DFT results

compound, space group, theory, result
ScNbSi, Pnma, r2SCAN meta-GGA, formation energy -0.64 eV per atom
Ca2LaRuO6, Pc, r2SCAN+rVV10, formation energy -2.77 eV per atom
K3HP2O6F2, Cc, "diffusion Monte Carlo on cohesion (with LDA's fixed nodes, against r2SCAN)", correction by diffusion Monte Carlo to the cohesive energy 0.00 eV per atom
RhPSe, Pbca, r2SCAN meta-GGA, net magnetic moment 0.00 μB per atom